Computed values

NiPd2Fe (P4/mmm) (+1% biaxial strain in the (001) plane) was studied in MACE-MPA-0 (machine-learned potential), where its strain energy per atom equals 1.565 meV/atom and its mean in-plane stress σ∥ (positive = tensile) equals 1.798 GPa.

Within CHGNet 0.3.0 (machine-learned potential), YGe2TaO8 (I-4m2) (+4.5% [001] uniaxial strain) is found to have a strain energy per atom of 21.00 meV/atom and a stress along the uniaxial loading direction (positive for tension) of 12.28 GPa.

Within Stillinger-Weber (force field), Hg3Cd2S5 (R3m) (+2.4% [1-100] uniaxial strain, lateral dimensions fixed) is found to have a strain energy per atom of 4.804 meV/atom and a stress along the uniaxial loading direction (positive for tension) of 2.533 GPa.

Within r2SCAN meta-GGA, SnKCs2OF5 (I4mm) (-1.6% [110] uniaxial strain) is found to have a strain energy per atom of 1.342 meV/atom and a stress along the uniaxial loading direction (positive for tension) of -1.167 GPa.

Within DFT (PBEsol), epsilon-FeSi (P213) (+1.5% uniaxial strain along [110]) is found to have a strain energy per atom of 2.714 meV/atom and a stress along the uniaxial loading direction (positive for tension) of 5.443 GPa.

NiPd4Co5 (P3m1) (+2% [1-100] uniaxial strain) was studied in PET-OMat-S (machine-learned potential), where its strain energy per atom equals 3.081 meV/atom and its stress along the uniaxial loading direction (positive for tension) equals 3.826 GPa.

Al2TeO6 (P-31m) (-1.5% isotropic strain within the (11-20) plane) was studied in PET-OMAD-S (machine-learned potential), where its strain energy per atom equals 6.130 meV/atom and its mean in-plane stress σ∥ (positive = tensile) equals -6.966 GPa.

Within PET-OMAD-S (machine-learned potential), InB6N4As3 (Imm2) (-1.6% isotropic strain within the (010) plane) is found to have a strain energy per atom of 6.732 meV/atom and a mean in-plane stress σ∥ (positive = tensile) of -6.744 GPa.